Simulation summary

PBEsol+D3(BJ) predicts that a (10-10)-oriented surface of CdAl [R-3m, No. 166] (thickness t = 4.3 Å) has a calculated VBM–CBM gap of 0.00 eV.
LDA (VWN) gives Nb4Zn3Al6Si3 [Pmm2, No. 25] a calculated VBM–CBM gap of 0.00 eV.